Simulation summary

Task: estimate the r²SCAN ΔSCF on r²SCAN+rVV10 geometries result for a C atom (in C6H18N3Sn; bonded to 3 H and N; one of 6 alike) of reacted Sn(NMe2)4 (split into C6H18N3Sn (on Si) and C2H6N (on Si)) on bare Si(100), with buckled dimers (p(2×2)) (coverage 0.85 per nm²) (remark: its lab check passed, but had no case like this; other products may be lower).
Answer: C 1s binding energy (referenced to the vacuum level of the adsorbate-free surface, calibrated to one measured line) 290.84 eV